First-principles data

ZnCd3Hg2Se4Te2 [Cm]
functional: GGA-PBEsol
highest zone-centre vibration of the computed cell: 182.9 cm⁻¹
energy of mixing from Cd2HgSe2Te and Zn2HgSe2Te in the P3m1 structure: 6.505 meV/atom

orthorhombic ZrLaNO₂ [I2₁2₁2₁]
functional: GGA-PBEsol
mean electronic relative permittivity: 6.668
long-wavelength refractive index (mean over directions): 2.582

hexagonal AlB₂N₃ [P6₃mc], -1% (0001) biaxial strain
functional: HSE
calculated smallest direct gap: 6.506 eV

rhombohedral LiGePSe [R3m]
functional: HSE
remark: without LO-TO splitting
top optical phonon: 432 cm-1

WMoSiGe3 [Cm]
functional: DFT-LDA
energy of formation: -0.22 eV/atom

cubic Ga₂Sc₆N [Fm3̄m]
functional: BLYP
density of states within about 0.2 eV of the Fermi level: 0.849 states/eV per atom

tetragonal SnIn₂ZnP₄ [I4̄2m]
functional: PET-OMat-S (machine-learned potential)
volume: 24.8 Å³/atom

monoclinic ordered BaYAgSTe₁.₅Se₀.₅ [Cm]
functional: r²SCAN
bulk modulus: 46 GPa

trigonal YKS₂ [P3̄m1]
functional: DFT-LDA
energy of formation: -2.02 eV/atom

tetragonal ordered In₀.₅Al₀.₅P [P4̄m2], +1% (001) biaxial strain
functional: PET-OMat-S+D3(BJ) (machine-learned potential)
volume: 22.9 Å³/atom

rhombohedral TaAgCl₆ [R3̄]
functional: PBEsol+SOC
remark: doubtful
hole mass (harmonic mean over directions): 2.620 m_e

tetragonal BaMoO₄ (barium molybdate(VI)) [I4₁/amd]
functional: GGA-PBEsol
calculated smallest direct gap: 3.942 eV
measured: BaMoO4 (scheelite, I41/a): optical gap 4.47 eV (powder, ball-milled 30 min at 850 rpm, crystallite size 27 nm, UV-Vis absorption)

rhombohedral ordered ZnSn₀.₅Si₀.₅O₃ [R3], +1.2% (112̄0) biaxial strain
functional: rigid-ion Morse (force field)
energy relative to the unstrained cell: 3.191 meV/atom
mean in-plane stress, positive in tension: 4.224 GPa

orthorhombic ZnNiLa₂ [Amm2], at 1.5 GPa
functional: HSE
volume: 25.3 Å³/atom

AlB2-type scandium diboride [P6/mmm], +1.6% (0001) biaxial strain
functional: HSE12s
density of states within about 0.2 eV of the Fermi level: 0.223 states/eV per atom
mean Fermi velocity: 7.320 10⁵ m/s
energy relative to the unstrained cell: 8.925 meV/atom
mean in-plane stress, positive in tension: 8.749 GPa

tetragonal Rh₂MoMg [P4/mmm]
functional: DFT-LDA
remark: doubtful
mean Fermi velocity: 5.009 10⁵ m/s

tetragonal ZrHf₂CN₂ [I4/mmm]
functional: GGA-PBEsol
resistivity times mean free path, ρλ (in the basal plane): 8.591 10⁻¹⁶ Ω m²
resistivity times mean free path, ρλ (along c): 18.92 10⁻¹⁶ Ω m²
Poisson's ratio (Hill average): 0.218
longitudinal speed of sound in a polycrystal: 6.708 km/s
transverse speed of sound in a polycrystal: 4.026 km/s
elastic Debye temperature: 581.7 K

tetragonal CuVTi₂ [P4₂/mmc]
functional: HSE
density of states within about 0.4 eV of the Fermi level: 0.703 states/eV per atom

orthorhombic Sb₂O₅ (antimonic oxide) [Fdd2], (001) plane strained biaxially by +2%, remaining dimensions unchanged
functional: r²SCAN
mean distance to the nearest neighbour: 1.918 Å
shortest distance from Sb to its first shell of neighbours: 1.908 Å
longest distance from Sb to its first shell of neighbours: 1.985 Å

rhombohedral Al₂GaLuS₆ [R3m]
functional: GGA-PBEsol
volume: 21.0 Å³/atom

CuAu-I ordered InGaAs2 [P-4m2], +2% uniaxial strain along [001]
functional: PET-OMat-S+D3(BJ) (machine-learned potential)
energy relative to the unstrained cell: 1.818 meV/atom
uniaxial stress, positive in tension: 1.172 GPa

trigonal NiPd₂Si₆ [P3̄m1]
functional: GGA-PBEsol
phonon-limited resistivity at 300 K: 22.3 μΩ cm

orthorhombic TaInTlKSe₄ [I222]
functional: PET-OMAD-S+D3(BJ) (machine-learned potential)
volume: 27.5 Å³/atom

rhombohedral VMgCl₆ [R3̄]
functional: GGA-PBEsol
density of states within about 0.2 eV of the Fermi level: 0.660 states/eV per atom
spin polarisation near the Fermi level: 100 %
shear modulus (Hill average): 21.41 GPa
Young's modulus (Hill average): 51.71 GPa
elastic constant C11: 51.89 GPa
elastic constant C12: 9.47 GPa

trigonal IrRuMoO₆ [P3m1]
functional: r²SCAN
lattice constant a: 3.481 Å
lattice constant c: 8.306 Å
density: 9.246 g/cm³
mean distance to the nearest neighbour: 2.076 Å
shortest distance from O to its first shell of neighbours: 2.036 Å
longest distance from O to its first shell of neighbours: 2.462 Å

orthorhombic ordered Zr₀.₂₅Ti₀.₇₅N [Pmmm]
functional: HISS
calculated band gap: 0.00 eV

orthorhombic ordered Ga₀.₄Al₀.₆As₀.₆Sb₀.₄ [Imm2], +1.5% (001) biaxial strain
functional: HSE
volume: 25.8 Å³/atom

cubic SrAl₂O₄ (strontium monoaluminate) [Fd3̄m]
functional: GGA-PBEsol
bulk modulus: 158 GPa

wurtz-stannite GaCd₂AgSe₄
functional: GGA-PBEsol
volume: 26.2 Å³/atom

monoclinic ordered PbSe₀.₅S₀.₂₅Te₀.₂₅ [Cm], +2% axial strain along [001] at fixed cross-section
functional: GFN1-xTB (tight binding)
energy relative to the unstrained cell: 4.395 meV/atom
uniaxial stress, positive in tension: 1.651 GPa

tetragonal Mo₃Si₄ [I4/mmm]
functional: GGA-PBEsol
resistivity from phonons at 300 K (in the basal plane): 37.01 μΩ cm
resistivity from phonons at 300 K (along c): 38.22 μΩ cm
electron-phonon coupling constant λ: 0.182
electrons' mean free path at 300 K: 11.09 nm

cubic Cu₄ScMg [F4̄3m]
functional: HISS
density of states within about 0.2 eV of the Fermi level: 0.403 states/eV per atom
shear modulus (Hill average): 54.62 GPa
Young's modulus (Hill average): 137.9 GPa
elastic constant C11: 156.7 GPa
elastic constant C12: 66.63 GPa
elastic constant C44: 62.13 GPa